Computed values

MACE-MPA-0 (machine-learned potential) run on Ba₂ZnAsBi (space group Ima2), +2.4% uniaxial strain along [100], other dimensions held finished: strain energy = 3.529 meV/atom, applied uniaxial stress (σ > 0 for tension) = 1.308 GPa
SevenNet-0 (machine-learned potential) run on ordered Hf₀.₅Zr₀.₅N (space group Pmmn), +1% biaxial strain in the (001) plane finished: strain energy = 3.188 meV/atom, average in-plane stress (tensile positive) = 4.217 GPa
PBE+D3(BJ) run on dicesium tin hexaiodide double perovskite, +2% uniaxial strain along [001] finished: strain energy = 0.342 meV/atom, applied uniaxial stress (σ > 0 for tension) = 0.161 GPa
GFN1-xTB (tight binding) run on MoSSe (space group P3m1), -0.5% biaxial strain in the (0001) plane (remark: doubtful: it relaxed to a cell whose proportions differ from the given one's by over 8%) finished: strain energy = 0.481 meV/atom, average in-plane stress (tensile positive) = -0.842 GPa
r2SCAN run on In3Cu5O4 (space group C2), +2% biaxial strain in the (001) plane finished: strain energy = 1.127 meV/atom, average in-plane stress (tensile positive) = 0.596 GPa
PET-OMAD-S (machine-learned potential) run on cesium rubidium zirconium chloride (CsRbZrCl₆) (space group F-43m), +1.6% uniaxial strain along [110] finished: strain energy = 0.353 meV/atom, applied uniaxial stress (σ > 0 for tension) = 0.223 GPa
EAM (force field) run on CoNi2Cu2 (space group R-3m), -1% biaxial strain in the (0001) plane finished: strain energy = 2.433 meV/atom, average in-plane stress (tensile positive) = -3.522 GPa
PET-OMat-S (machine-learned potential) run on TaNbMo3 (space group R3m), +1.2% uniaxial strain along [1-100] finished: strain energy = 1.467 meV/atom, applied uniaxial stress (σ > 0 for tension) = 2.281 GPa
PET-MAD-S 1.6 (machine-learned potential) run on CaF2-type cobalt disilicide, -3% uniaxial strain along [111] finished: strain energy = 8.579 meV/atom, applied uniaxial stress (σ > 0 for tension) = -7.580 GPa
PBEsol run on μ-phase Fe₆Ta₇, +1.6% biaxial strain in the (0001) plane, other dimensions held (remark: doubtful) finished: strain energy = 12.25 meV/atom
PET-OMat-S (machine-learned potential) run on A15 triniobium aluminide (space group Pm-3n), +1% uniaxial strain along [110], other dimensions held finished: strain energy = 1.038 meV/atom, applied uniaxial stress (σ > 0 for tension) = 1.782 GPa
PBEsol run on Sn3SiGe4 (space group P3m1), -2.4% biaxial strain in the (11-20) plane finished: strain energy = 12.34 meV/atom, average in-plane stress (tensile positive) = -2.670 GPa